Simulation summary

Formula  Space group  Method  Result
Ba2CeFe2O6  R-3m  HSE06  sizes of the largest moments within atomic spheres (Fe) 3.25 μB
NaAg5Cl12  P-1  HSE06  sizes of the largest moments within atomic spheres (Ag) 0.41 μB; sizes of the largest moments within atomic spheres (Cl) 0.25 μB
σ-Ni2P2O7  P2_1/c  HSE06  sizes of the largest moments within atomic spheres (Ni) 1.75 μB
Mn3Sn3Te2O16  Cm  HSE06  sizes of the largest moments within atomic spheres (Mn) 4.17 μB